ordered W0.5Mo0.5Si2 [I41/amd, No. 141] by PBEsol => average DOS within approximately ±0.4 eV of the Fermi level 0.125 states/eV per atom
ZnTiIr2 [Fm-3m, No. 225], Ti-site W, doped with 12.5% tungsten by r2SCAN (remark: doubtful) => average DOS within approximately ±0.4 eV of the Fermi level 0.349 states/eV per atom
InGa2Bi3 [P3m1, No. 156], neutral vacant Bi site (next to 1 Ga and 3 In), 24 atoms/cell by revPBE (remark: doubtful) => average DOS within approximately ±0.4 eV of the Fermi level 0.284 states/eV per atom
TiCo2NiSi2 [Pmc21] by PBE => average DOS within approximately ±0.4 eV of the Fermi level 0.686 states/eV per atom
CrMoN2 [P3m1], C substituting for N (site 1 of 4), 25% C by WC (remark: doubtful) => average DOS within approximately ±0.4 eV of the Fermi level 0.491 states/eV per atom
Fe [Fm-3m], neutral Fe interstitial, 27-atom cell by PBEsol (remark: doubtful: the cells may be in different spin or electronic states, so their differences needn't come from the stated change) => average DOS within approximately ±0.4 eV of the Fermi level 1.348 states/eV per atom, spin polarisation near the Fermi level -4.93 %, net magnetic moment of the simulation cell (spin only) 4.436 μ_B
hexagonal ReB2 [P63/mmc], neutral H interstitial, 24-atom cell by LDA => average DOS within approximately ±0.4 eV of the Fermi level 0.191 states/eV per atom
Ge2SbGaTe5 [P3m1, No. 156], neutral Sb on the Te site (next to 3 Ga), 36 atoms/cell by rVV10 => average DOS within approximately ±0.4 eV of the Fermi level 0.261 states/eV per atom
IrPt2NiAl4 [Pmm2, No. 25] by PBE => average DOS within approximately ±0.4 eV of the Fermi level 0.382 states/eV per atom
AgTaS3 [Cmcm, No. 63] by r2SCAN => average DOS within approximately ±0.4 eV of the Fermi level 0.036 states/eV per atom
Ru2PS2Br [P21], Te substituting for Br, 1 in 4 by LDA (remark: doubtful) => average DOS within approximately ±0.4 eV of the Fermi level 0.275 states/eV per atom
TaNb2N3 [P-6m2, No. 187], neutral vacant Ta site, 24 atoms/cell by PBEsol => average DOS within approximately ±0.4 eV of the Fermi level 0.278 states/eV per atom
ordered W0.8Mo0.2 [C2/m, No. 12], W-site Mn (next to 8 W), 1 of 28 replaced by PBEsol => average DOS within approximately ±0.4 eV of the Fermi level 0.564 states/eV per atom, spin polarisation near the Fermi level 8.69 %, net magnetic moment of the simulation cell (spin only) 1.761 μ_B, maximum site-projected spin moment 1.865 μ_B
CuInSe2 [R3m, No. 160], In-site Ga, 1 of 7 replaced by r2SCAN => average DOS within approximately ±0.4 eV of the Fermi level 0.118 states/eV per atom
B3N2P [P3m1, No. 156] by PBE => average DOS within approximately ±0.4 eV of the Fermi level 0.038 states/eV per atom
TaMo3S6Se2 [Pm, No. 6] by r²SCAN+D3(BJ) (remark: doubtful) => average DOS within approximately ±0.4 eV of the Fermi level 0.233 states/eV per atom
YSc2Sb3 [Immm, No. 71] by PBE => average DOS within approximately ±0.4 eV of the Fermi level 0.199 states/eV per atom, direction-averaged Drude plasma frequency 2.711 eV, ρ0λ averaged over transport directions 45.42 10⁻¹⁶ Ω m², formation energy referenced to the Fm-3m phases of YSb and ScSb 15.79 meV per atom
HfTi2N3 [P-3m1, No. 164], Ti-site Sn, 1 of 8 replaced by MS2 => average DOS within approximately ±0.4 eV of the Fermi level 0.390 states/eV per atom
delta′-NbN [P63/mmc], Ti substituting for Nb, 12.5% Ti by PBE => average DOS within approximately ±0.4 eV of the Fermi level 0.280 states/eV per atom
ζ-Nb4C3, C-site B (site 2 of 2), 1 of 12 replaced by RPBE => average DOS within approximately ±0.4 eV of the Fermi level 0.391 states/eV per atom
bcc W, neutral W self-interstitial, 32 atoms/cell by PBEsol => average DOS within approximately ±0.4 eV of the Fermi level 0.555 states/eV per atom
NiAs-type SnCu, neutral vacant Sn site, 32 atoms/cell by r²SCAN+D3(BJ)-ATM => average DOS within approximately ±0.4 eV of the Fermi level 0.320 states/eV per atom
WAl12 [Im-3, No. 204], neutral vacant Al site, 26 atoms/cell by PBEsol => average DOS within approximately ±0.4 eV of the Fermi level 0.425 states/eV per atom
TaWCo6 [P4/mmm] by PW91 => average DOS within approximately ±0.4 eV of the Fermi level 0.869 states/eV per atom